First-principles data

We ran r2SCAN+rVV10 on a freestanding (-111)-oriented monoclinic HfO2 (P21/c) thin film with a thickness of 6 cation layers (bare, doped with 1 Zr for Hf per 44 Å² cell, dopants in the second cation layer) (remark: not checked against measurements) and found that its mean change on doping in the bond vectors of cation layer 1 (counted from the face near the dopants) is 0.01 Å, its mean change on doping in the bond vectors of cation layer 2 (counted from the face near the dopants) is 0.01 Å, its mean change on doping in the bond vectors of cation layer 3 (counted from the face near the dopants) is 0.00 Å, its mean change on doping in the bond vectors of cation layer 4 (counted from the face near the dopants) is 0.00 Å, its mean change on doping in the bond vectors of cation layer 5 (counted from the face near the dopants) is 0.00 Å and its mean change on doping in the bond vectors of cation layer 6 (counted from the face near the dopants) is 0.00 Å. When an O atom (bonded to 3 In; 3.08 Å from the defect) at an O vacancy holding one H (charge +1; as H on metal; the missing O was bonded to 4 In; nearest metals In at 2.3 Å, In at 2.4 Å, In at 2.5 Å, In at 2.6 Å and In at 3.5 Å) in amorphous In2O3 is calculated with LAK on r2SCAN geometries (remark: such values missed their lab check; a learned potential made the glass), the quadrupole coupling C_Q of ¹⁷O is 5.31 MHz. We ran HSE06 on the point defect Al_Ge in ordered GeSe0.75S0.25 (No. 2) (an ordered alloy, on the 2i site with 1 S + 2 Se neighbours at a mean 2.53 Å) (remark: a charge may not be stable; not checked against measurements) and found that its zero phonon line (hole capture at charge -1) is 0.73 eV, its relaxation energy (hole capture at charge -1) is 0.45 eV, its mean phonon energy (hole capture at charge -1) is 16 meV, its lower bound on the Huang Rhys factor (hole capture at charge -1) is 28.5 and its classical barrier to nonradiative capture (hole capture at charge -1) is 0.04 eV. We ran r2SCAN on HSE06 geometries on Cl on O's site next to Y on Zr's site in monoclinic ZrO2 (P21/c) (charge +1, spin 1/2, on the O site with 3 Zr at a mean 2.09 Å, about C1 symmetry, nucleus: O with 3 Zr at 2.21 to 2.30 Å and 1 Cl at 2.37 Å, with the most spin) (remark: this charge is never the stable one) and found that its quadrupole coupling eQVzz/h of ¹⁷O is -11.7 MHz and its net spin on the atom (in its Voronoi cell) is 0.704 electrons.